r2SCAN+rVV10 predicts that Sn3Se2S2 (C2/m) has a F_vib(50 K) of 24 meV/atom, a F_vib(100 K) of 18 meV/atom, a F_vib(200 K) of -7 meV/atom, a F_vib(298 K) of -43 meV/atom, a F_vib(600 K) of -199 meV/atom and a F_vib(1000 K) of -464 meV/atom. r2SCAN+U gives Ag6CoF12 (P-1) a F_vib(50 K) of 34 meV/atom, a F_vib(100 K) of 30 meV/atom, a F_vib(200 K) of 10 meV/atom, a F_vib(298 K) of -20 meV/atom, a F_vib(600 K) of -155 meV/atom and a F_vib(1000 K) of -392 meV/atom. r²SCAN gives magnesium zirconium trioxide (MgZrO3) (R3c) a F_vib(50 K) of 69 meV/atom, a F_vib(100 K) of 68 meV/atom, a F_vib(200 K) of 61 meV/atom, a F_vib(298 K) of 48 meV/atom, a F_vib(600 K) of -30 meV/atom and a F_vib(1000 K) of -188 meV/atom. r²SCAN gives Sr3Al2N4 (Pnna) a F_vib(50 K) of 63 meV/atom, a F_vib(100 K) of 61 meV/atom, a F_vib(200 K) of 50 meV/atom, a F_vib(298 K) of 32 meV/atom, a F_vib(600 K) of -62 meV/atom and a F_vib(1000 K) of -241 meV/atom.